Simulation summary

## reaction of H₃O⁺(aq) with the Al₂O₃ model cluster Al(OH)F(H₂O)-OAl(OH)₂(H₂O) that hydrolyzes the Al–O bond, hydrolysis reaction, 3 additional explicit waters, etchant concentration 1 mol/L
LC-ωPBE-D3(BJ)/SMD//B3LYP-D4 results
remark: this method missed its lab check; includes the metal's uptake of water; the metal may hold too few waters; forms with a further bridge, which can be much lower, were left out
free energy of the pre-reaction complex with respect to the isolated reactants at 25 °C: -54.9 kJ mol⁻¹
activation free energy ΔG‡ for breaking the Al-O bond at 25 °C (referenced to infinitely separated reactants): 6.1 kJ mol⁻¹
ΔGPC relative to isolated reactants (T = 25 °C): -8.4 kJ mol⁻¹

## aqueous oxidation of the Si-H bond of Si(OSiH3)3-H (a cluster model of silicon's native oxide) by H2O2, 1 M etchant, +3 explicit H2O, multi-step oxidation
DLPNO-CCSD(T)/CBS//B3LYP-D4 plus ωB97M-V/SMD solvation results
remark: this method missed its lab check
free energy of the pre-reaction complex with respect to the isolated reactants at 25 °C: 39.3 kJ mol⁻¹
Gibbs energy of the addition intermediate at 25 °C measured from the isolated reactants: 102.8 kJ mol⁻¹
second transition-state free energy at 25 °C for oxygen–hydrogen bond formation with hydrogen transfer and cleavage of the Si–H and O–O bonds, referenced to infinitely separated reactants: 126.7 kJ mol⁻¹
ΔGPC relative to isolated reactants (T = 25 °C): -429.4 kJ mol⁻¹

## Ge–O bond cleavage in Ge(OH)₃-OSiH₃ (a cluster model of SiGe oxide) by aqueous HF₂⁻, plus 3 explicit H2O, etchant conc. 1 M, proceeding associatively
PBE0-D3(BJ)/SMD//B3LYP-D4 results
remark: this method missed its lab check
free energy of the pre-reaction complex with respect to the isolated reactants at 25 °C: 7.2 kJ mol⁻¹
G(TS1) − G(separated reactants) for Ge–F formation at 25 °C: 28.9 kJ mol⁻¹
Gibbs energy of the addition intermediate at 25 °C measured from the isolated reactants: 10.0 kJ mol⁻¹
ΔG‡ of the second TS (Ge–O scission with H transfer, 25 °C) measured from the separated reactants: 36.7 kJ mol⁻¹
ΔGPC relative to isolated reactants (T = 25 °C): -3.2 kJ mol⁻¹

## Si–C cleavage reaction of Si(OH)₃-C(SiH₃)₃ (a cluster modeling SiC or SiCO) with HF in water, plus 3 explicit H2O, etchant conc. 1 M, proceeding associatively
PBE0-D3(BJ)/SMD//B3LYP-D4 results
remark: this method missed its lab check
free energy of the pre-reaction complex with respect to the isolated reactants at 25 °C: 12.9 kJ mol⁻¹
G(TS1) − G(separated reactants) for Si–F formation at 25 °C: 76.3 kJ mol⁻¹
ΔG of the first intermediate (adduct) vs. separated reactants at 25 °C: 41.4 kJ mol⁻¹
ΔG(IM2) relative to isolated reactants (bond cleaved, new group on central atom, T = 25 °C): 88.9 kJ mol⁻¹
ΔG‡ of TS3 (step with 3 H transfers) with respect to the separated reactants at 25 °C: 96.7 kJ mol⁻¹
ΔGPC relative to isolated reactants (T = 25 °C): -69.4 kJ mol⁻¹

## Ge–O bond cleavage in Ge(OH)₃-OGe(OH)₃ (a cluster model of GeO₂) by HCl in aqueous solution, with 3 extra water molecules treated explicitly, 1 mol L⁻¹ preassembled etchant, via an associative pathway
ωB97M-V/C-PCM//B3LYP-D4 results
remark: this method missed its lab check
free energy of the pre-reaction complex with respect to the isolated reactants at 25 °C: 13.1 kJ mol⁻¹
ΔG of the first intermediate (adduct) vs. separated reactants at 25 °C: 20.2 kJ mol⁻¹
free energy of intermediate 2 (an adduct) with respect to the isolated reactants at 25 °C: 6.1 kJ mol⁻¹
free energy of the third transition state (Ge-O bond breaking) with respect to the isolated reactants at 25 °C: 16.2 kJ mol⁻¹
ΔGPC relative to isolated reactants (T = 25 °C): 7.7 kJ mol⁻¹

## aqueous-phase oxidation of Ga(OH)₂(H₂O)-AsH₂ (a model cluster for GaAs) with H₂O₂ at the Ga-As bond, 1 M etchant, +3 explicit H2O, multi-step oxidation
ωB97M-V/SMD//B3LYP-D4 results
remark: this method missed its lab check; includes the metal's uptake of water; the metal may hold too few waters
free energy of the pre-reaction complex with respect to the isolated reactants at 25 °C: -1.9 kJ mol⁻¹
Gibbs energy of the first intermediate relative to the separated reactants (with the bond whole and no new group other than water on the metal after the oxidant has split, 25 °C): -244.2 kJ/mol
relative Gibbs energy of TS2 (2 H transfers, 25 °C, separated reactants = 0): -241.6 kJ mol⁻¹
Gibbs energy of the second intermediate relative to the separated reactants (with the bond whole and no new group other than water on the metal after the oxidant has split, 25 °C): -273.6 kJ/mol
Gibbs energy of the third transition state relative to the separated reactants (Ga-O forms and Ga-As breaks, 25 °C): -251.8 kJ/mol
ΔGPC relative to isolated reactants (T = 25 °C): -312.3 kJ mol⁻¹

## Ti–O bond cleavage in Ti(OH)₃-OTi(OH)₃ (a cluster model of TiO₂) by HCl in aqueous solution, via initial addition of the incoming ligand to the metal, 1 M etchant as a preformed complex, 3 added explicit waters
PBE0-D3(BJ)/SMD//B3LYP-D4 results
remark: this method missed its lab check; includes the metal's uptake of water; the metal may hold too few waters; forms with a further bridge, which can be much lower, were left out
free energy of the pre-reaction complex with respect to the isolated reactants at 25 °C: -21.6 kJ mol⁻¹
G(TS1) − G(separated reactants) for Ti–Cl formation at 25 °C: -1.2 kJ mol⁻¹
Gibbs energy change at 25 °C from the separated reactants to the first intermediate (bond uncleaved, metal bearing a new group other than water): -15.8 kJ mol⁻¹
Gibbs free energy of the second transition state (H transfer) relative to the separated reactants at 25 °C: 22.4 kJ mol⁻¹
relative free energy of the bond-intact second intermediate bearing a new non-aqua ligand on the metal (25 °C, sum of isolated reactants set to zero): 15.6 kJ mol⁻¹
free energy of the third transition state (Ti-O bond breaking) with respect to the isolated reactants at 25 °C: 30.4 kJ mol⁻¹

## Si–O bond cleavage in SiH₂(OSiH₃)–OSiH₃ (HSQ cluster model) by H₃PO₄ in aqueous solution, plus 3 explicit H2O, etchant conc. 1 M, proceeding associatively
ωB97M-V/SMD//B3LYP-D4 results
remark: this method missed its lab check
free energy of the pre-reaction complex with respect to the isolated reactants at 25 °C: 30.9 kJ mol⁻¹
G(TS1) − G(separated reactants) for Si–O formation at 25 °C: 66.6 kJ mol⁻¹
ΔG of the first intermediate (adduct) vs. separated reactants at 25 °C: 65.5 kJ mol⁻¹
Gibbs free energy of the second transition state (H transfer) relative to the separated reactants at 25 °C: 69.1 kJ mol⁻¹
free energy of intermediate 2 (an adduct) with respect to the isolated reactants at 25 °C: 60.4 kJ mol⁻¹
ΔGPC relative to isolated reactants (T = 25 °C): 42.2 kJ mol⁻¹